Calculated properties

We ran PBEsol on a (001)-oriented Na₇Au₉S₈ surface in C2 and found that its E_vac − E_VBM is 4.12 eV.